First-principles data

## RbLiNp2S4 in Cmcm
r2SCAN results
electrons per atom (filled shells, Rb 4p): 6.0
band centre from the valence band top (filled shells, Rb 4p): -11.51 eV
electrons per atom (filled shells, Np 6d): 1.9
electrons per atom (filled shells, Np 5f): 4.2
band centre from the valence band top (filled shells, Np 5f): -0.72 eV
electrons per atom (filled shells, S 3p): 4.8

## La2AgZn4Ge3 in P-4m2
r2SCAN results
electrons per atom (filled shells, La 5d): 2.4
band centre from the Fermi level (filled shells, La 5d): -2.71 eV
electrons per atom (filled shells, La 4f): 0.2
band centre from the Fermi level (filled shells, La 4f): -1.89 eV
electrons per atom (filled shells, Ag 4d): 9.8
band centre from the Fermi level (filled shells, Ag 4d): -5.30 eV

## Ni15PtZn4 in P4/mmm
r2SCAN results
electrons per atom (filled shells, Ni 3d): 8.9
band centre from the Fermi level (filled shells, Ni 3d): -1.95 eV
electrons per atom (filled shells, Pt 5d): 9.0
band centre from the Fermi level (filled shells, Pt 5d): -4.27 eV
electrons per atom (filled shells, Zn 3d): 10
band centre from the Fermi level (filled shells, Zn 3d): -7.31 eV

## SrLa2Se4 in Fd-3m
r2SCAN+rVV10 results
electrons per atom (filled shells, La 5d): 1.7
electrons per atom (filled shells, La 4f): 0.2
band centre from the valence band top (filled shells, La 4f): -0.55 eV
electrons per atom (filled shells, Se 4p): 4.9
band centre from the valence band top (filled shells, Se 4p): -1.05 eV

## C18H6Mg3O12 in R-3
r2SCAN+rVV10 results
electrons per atom (filled shells, H 1s): 0.7
band centre from the valence band top (filled shells, H 1s): -5.18 eV
electrons per atom (filled shells, C 2p): 2.5
band centre from the valence band top (filled shells, C 2p): -4.61 eV
electrons per atom (filled shells, O 2p): 4.9
band centre from the valence band top (filled shells, O 2p): -3.02 eV

## Zr2TiRu5B2 in P4/mbm
r2SCAN results
electrons per atom (filled shells, Zr 4d): 2.9
band centre from the Fermi level (filled shells, Zr 4d): -2.54 eV
electrons per atom (filled shells, Ti 3d): 2.7
band centre from the Fermi level (filled shells, Ti 3d): -2.03 eV
electrons per atom (filled shells, Ru 4d): 7.3
band centre from the Fermi level (filled shells, Ru 4d): -2.53 eV

## Ca2PdIn3 in P63/mmc
r2SCAN results
electrons per atom (filled shells, Pd 4d): 9.4
band centre from the Fermi level (filled shells, Pd 4d): -2.98 eV
electrons per atom (filled shells, In 5s): 1.2
band centre from the Fermi level (filled shells, In 5s): -5.75 eV
electrons per atom (filled shells, In 5p): 2.6
band centre from the Fermi level (filled shells, In 5p): -2.60 eV

## La2Au3Zn4In in P-4m2
r2SCAN results
electrons per atom (filled shells, Zn 3d): 10
band centre from the Fermi level (filled shells, Zn 3d): -7.45 eV
electrons per atom (filled shells, In 5s): 1.4
band centre from the Fermi level (filled shells, In 5s): -5.76 eV
electrons per atom (filled shells, In 5p): 2.9
band centre from the Fermi level (filled shells, In 5p): -2.75 eV

## BaAg4In6 in P-6m2
r2SCAN results
electrons per atom (filled shells, Ba 5p): 6.0
band centre from the Fermi level (filled shells, Ba 5p): -14.19 eV
electrons per atom (filled shells, Ag 4d): 9.8
band centre from the Fermi level (filled shells, Ag 4d): -5.40 eV
electrons per atom (filled shells, In 5s): 1.3
band centre from the Fermi level (filled shells, In 5s): -5.39 eV

## Sc12Ni6Bi in Im-3
r2SCAN results
electrons per atom (filled shells, Sc 3d): 1.9
band centre from the Fermi level (filled shells, Sc 3d): -1.48 eV
electrons per atom (filled shells, Ni 3d): 8.9
band centre from the Fermi level (filled shells, Ni 3d): -2.21 eV
electrons per atom (filled shells, Bi 6s): 1.7
band centre from the Fermi level (filled shells, Bi 6s): -11.69 eV

## Ta2RhIrGe2 in Pm
r2SCAN results
electrons per atom (filled shells, Ta 5d): 3.8
band centre from the valence band top (filled shells, Ta 5d): -2.27 eV
electrons per atom (filled shells, Rh 4d): 8.2
band centre from the valence band top (filled shells, Rh 4d): -3.18 eV
electrons per atom (filled shells, Ir 5d): 7.9
band centre from the valence band top (filled shells, Ir 5d): -3.33 eV

## Ag4PuF10 in I4/m
r2SCAN+U results
electrons per atom (filled shells, Ag 4d): 9.6
band centre from the Fermi level (filled shells, Ag 4d): -1.74 eV
electrons per atom (filled shells, Pu 6d): 1.1
band centre from the Fermi level (filled shells, Pu 6d): -4.86 eV
electrons per atom (filled shells, Pu 5f): 4.6
band centre from the Fermi level (filled shells, Pu 5f): -1.94 eV

## PtAgAu in P3m1
r2SCAN results
electrons per atom (filled shells, Pt 5d): 9.1
band centre from the Fermi level (filled shells, Pt 5d): -2.75 eV
electrons per atom (filled shells, Ag 4d): 9.9
band centre from the Fermi level (filled shells, Ag 4d): -4.61 eV
electrons per atom (filled shells, Au 5d): 9.7
band centre from the Fermi level (filled shells, Au 5d): -4.37 eV

## Zr3Zn in Pmma
r2SCAN results
electrons per atom (filled shells, Zr 4d): 3.3
band centre from the Fermi level (filled shells, Zr 4d): -1.39 eV
electrons per atom (filled shells, Zn 3d): 9.9
band centre from the Fermi level (filled shells, Zn 3d): -7.09 eV

## Y2ZrInN in P4/mmm
r2SCAN results
electrons per atom (filled shells, In 5p): 2.5
band centre from the Fermi level (filled shells, In 5p): -2.02 eV
electrons per atom (filled shells, N 2p): 4.1
band centre from the Fermi level (filled shells, N 2p): -4.34 eV

## TiPd14Ag in P4/mmm
r2SCAN results
electrons per atom (filled shells, Ti 3d): 2.5
band centre from the Fermi level (filled shells, Ti 3d): -2.64 eV
electrons per atom (filled shells, Pd 4d): 9.3
band centre from the Fermi level (filled shells, Pd 4d): -2.55 eV
electrons per atom (filled shells, Ag 4d): 9.8
band centre from the Fermi level (filled shells, Ag 4d): -4.37 eV

## Y2Ni3PtSi4 in P-4m2
r2SCAN results
electrons per atom (filled shells, Si 3p): 3.0
band centre from the Fermi level (filled shells, Si 3p): -3.88 eV

## RbYCuSe3 in P21/m
r2SCAN+rVV10 results
electrons per atom (filled shells, Rb 4p): 6.0
band centre from the Fermi level (filled shells, Rb 4p): -10.43 eV
electrons per atom (filled shells, Y 4d): 1.8
electrons per atom (filled shells, Cu 3d): 9.6
band centre from the Fermi level (filled shells, Cu 3d): -2.44 eV
electrons per atom (filled shells, Se 4p): 4.8

## Au6Sn2Bi in C2/c
r2SCAN results
electrons per atom (filled shells, Bi 6s): 1.9
band centre from the Fermi level (filled shells, Bi 6s): -10.98 eV
electrons per atom (filled shells, Bi 6p): 3.1
band centre from the Fermi level (filled shells, Bi 6p): -3.40 eV

## Rh4Ge3As in Pm
r2SCAN results
electrons per atom (filled shells, Rh 4d): 8.3
band centre from the Fermi level (filled shells, Rh 4d): -2.78 eV
electrons per atom (filled shells, Ge 4s): 1.4
band centre from the Fermi level (filled shells, Ge 4s): -9.01 eV
electrons per atom (filled shells, Ge 4p): 2.6
band centre from the Fermi level (filled shells, Ge 4p): -3.74 eV

## Ba3Zn2As4 in C2/m
r2SCAN+rVV10 results
electrons per atom (filled shells, As 4p): 4.6
band centre from the Fermi level (filled shells, As 4p): -2.31 eV

## HgCl2 in Pnma
r2SCAN+rVV10 results
electrons per atom (filled shells, Hg 5d): 9.9
band centre from the valence band top (filled shells, Hg 5d): -5.23 eV
electrons per atom (filled shells, Cl 3p): 5.5
band centre from the valence band top (filled shells, Cl 3p): -1.50 eV

## HS2IO8 in P21/c
r2SCAN+rVV10 results
electrons per atom (filled shells, H 1s): 0.4
band centre from the valence band top (filled shells, H 1s): -8.99 eV
electrons per atom (filled shells, S 3p): 1.3
band centre from the valence band top (filled shells, S 3p): -6.46 eV
electrons per atom (filled shells, I 5p): 3.3
band centre from the valence band top (filled shells, I 5p): -3.02 eV

## Sr2Zn3As2O2 in I4/mmm
r2SCAN results
electrons per atom (filled shells, Zn 3d): 10
band centre from the valence band top (filled shells, Zn 3d): -7.08 eV
electrons per atom (filled shells, As 4s): 1.8
band centre from the valence band top (filled shells, As 4s): -10.72 eV
electrons per atom (filled shells, As 4p): 4.7
band centre from the valence band top (filled shells, As 4p): -2.57 eV